First-principles data

When an O atom (of a hydroxyl; neighbours In at 2.19 Å (which has 6 O), In at 2.21 Å (5 O), In at 2.30 Å (5 O); H at 0.971 Å; 0.97 Å from the defect) at an O vacancy holding two H (charge +2; as one H on metal and a hydroxyl; the missing O was bonded to 2 Ga and 1 Zn; nearest metals Ga at 2.0 Å, Zn at 2.1 Å, Ga at 2.5 Å, Ga at 3.1 Å and In at 3.4 Å) in amorphous InGaZnO4 is calculated with r2SCAN ΔSCF (remark: a learned potential made the glass; without the cell's charged background, about 0.2 eV higher per unit of positive charge), the core-level O 1s binding-energy shift (relative to its element's mean in the defect-free film) is 1.62 eV.